DFT results

Task: estimate the r²SCAN+rVV10 result for a gain peak (mostly the umbrella of CH3 bonded to N) in the infrared difference spectrum (after less before, reacting groups only, field normal to the surface, 20 cm-1 line width) of the step NMe2* → NMe* + CH3* (earlier: NMe2 is adsorbed alone) on bare ruthenium (0001) substrate (1.0 nm² cell) (remark: not checked against measurements; the product may have lower forms).
Answer: gain in integrated IR intensity per cell, taken as that of one line of matching height 3.1 km/mol

Q: What does r²SCAN+rVV10 give for a gain peak (mostly the Si-H stretch of SiH bonded to three Si) in the infrared difference spectrum (after less before, reacting groups only, field normal to the surface, 20 cm-1 line width) of the step SiH3CH3(g) → SiH2CH3* + H* (at the two atoms of one dimer (bare Si and bare Si)) on clean 2×1-reconstructed Si(001) surface (2.4 nm² cell) (remark: not checked against measurements; the product may have lower forms)?
A: The gain in integrated IR intensity per cell, taken as that of one line of matching height is 11 km/mol.

Task: estimate the r²SCAN+rVV10 result for a gain peak (mostly the antisymmetric deformation of CH3 bonded to C) in the infrared difference spectrum (after less before, reacting groups only, field normal to the surface, 20 cm-1 line width) of the step O-H* + Ru(EtCp)(dmpd) → O-Ru(dmpd)* + EtCpH (dmpd = 2,4-dimethylpentadienyl) on α-cristobalite SiO2(101) with 4.9 single silanols per nm² (1.6 nm² cell) (remark: not checked against measurements; the product may have lower forms).
Answer: gain in integrated IR intensity per cell, taken as that of one line of matching height 9.0 km/mol

Q: What does r²SCAN+rVV10 give for a gain peak (mostly the N-H stretch of hydrogen-bonded NH bonded to two Si) in the infrared difference spectrum (after less before, reacting groups only, field normal to the surface, 20 cm-1 line width) of the step N-H* + B2H6 → N-B2H5* + H2 on β-Si3N4(0001) with 6.0 NH2 and 6.0 NH per nm² (1.5 nm² cell) (remark: not checked against measurements; the product may have lower forms)?
A: The gain in integrated IR intensity per cell, taken as that of one line of matching height is 19 km/mol.

Q: What does r²SCAN+rVV10 give for a gain peak (mostly the antisymmetric deformation of CH3 bonded to Si) in the infrared difference spectrum (after less before, reacting groups only, field normal to the surface, 20 cm-1 line width) of the step SiMe2(NMe2)2 → SiMe2(NMe2)* + NMe2* on bare m-HfO$_2$(-111) (1.3 nm² cell) (remark: not checked against measurements; the product may have lower forms)?
A: The gain in integrated IR intensity per cell, taken as that of one line of matching height is 3.2 km/mol.